DFT results

CrNi5 (space group P-62m), Mn substituting for Ni (next to 3 Cr and 9 Ni), 1 in 30
functional: DFT-r2SCAN
density of states within about 0.4 eV of the Fermi energy: 1.174 states/eV per atom
spin polarization ratio near the Fermi energy: -15.87 %
total spin magnetic moment of the cell: 36.86 μB
maximum site-projected spin moment: 3.561 μB

CaTi$_{2}$N$_{3}$ (calcium titanium nitride) (space group No. 71), (010) slab, 10.3 Å film
functional: DFT (LDA)
density of states within about 0.2 eV of the Fermi energy: 0.354 states/eV per atom

NaBC (space group P63/mmc), Si substituting for B, 1 in 18
functional: rev-vdW-DF2
remark: doubtful: it includes the strain energy of another functional's geometry
substitution energy E$_{sub}$: 1.85 eV

CaTl$_{2}$Br$_{4}$ (calcium thallium bromide) (space group No. 12)
functional: DFT-PBEsol
formation energy per atom: -1.45 eV/atom

Al4B2N2As3P (space group P1)
functional: DFT-HSE06
average nearest-neighbor distance for arsenic atoms: 2.125 Å

Y$_{2}$CdSe$_{4}$ (yttrium cadmium selenide) (space group No. 141), bismuth substituting for selenium, 1 in 16
functional: rVV10
calculated occupied-unoccupied gap: 0.000 eV

TiPtSi$_{2}$ (titanium platinum silicide) (space group No. 31), (100) slab, 6.0 Å film
functional: DFT-r2SCAN
average nearest-neighbor distance ⟨d$_{NN}$⟩: 2.489 Å
film thickness (nucleus to nucleus): 4.264 Å
separation of the closest pair of atoms: 2.432 Å

NaTaBr$_{6}$ (sodium tantalum bromide) (space group No. 12), 2D slab, 2 layers
functional: DFT-r2SCAN
ionisation energy: 7.26 eV

B1 Ca1 Co2 P1 (space group No. 107), palladium substituting for cobalt, 1 in 10
functional: AM05
remark: doubtful: it includes the strain energy of another functional's geometry
substitution energy E$_{sub}$: 0.69 eV

Hf3Cu2Zn3 (space group P-62m), neutral Cu-on-Zn antisite, 24-atom cell
functional: DFT-r2SCAN
density of states within about 0.4 eV of the Fermi energy: 0.713 states/eV per atom

SrHfB2C2 (space group P-3m1), O substituting for C, 1 in 8
functional: DFT-PBEsol
density of states within about 0.4 eV of the Fermi energy: 0.220 states/eV per atom

(110) intermetallic BaPtPdAl$_{2}$ surface (space group No. 67), 8.9 Å film
functional: DFT-PBEsol
density of states within about 0.2 eV of the Fermi energy: 0.519 states/eV per atom